DFT results

Pt3InSb (space group P-6m2) | PBEsol | average volume per atom: 18.9 Å3/atom
LiNbO3-type ZnTiO3 (space group R3c), +1.5% biaxial strain in the (0001) plane | LDA | energy relative to the unstrained structure: 5.239 meV atom⁻¹ | mean in-plane stress σ∥ (positive = tensile): 5.874 GPa
In2AlGaAs2Sb2 (space group Pm), -1.5% biaxial strain in the (001) plane | LDA | energy relative to the unstrained structure: 4.090 meV atom⁻¹ | mean in-plane stress σ∥ (positive = tensile): -1.578 GPa
CdBiS2I (space group C2/m) | WC | calculated direct band gap: 1.526 eV
BaO3 (space group Aea2), at 10 GPa | r²SCAN+D3(BJ) (remark: without LO-TO splitting) | ω_max(Γ): 962 cm-1
CoSnSi (space group F-43m) | PBEsol | mean density of states in a window of roughly ±0.2 eV centred on EF: 0.484 states/eV per atom | mean Fermi speed: 6.186 10⁵ m/s | Hill-averaged shear modulus GH: 41.26 GPa | VRH Young's modulus: 112.2 GPa | second-order elastic constant C11: 202.6 GPa | second-order elastic constant C12: 98.26 GPa
ScInCdSe3 (space group Cmcm) | PBEsol | E_form: -0.89 eV/atom
Sr2CdO3 (space group Immm) | TASK | orientationally averaged effective hole mass (harmonic average): 1.598 m_0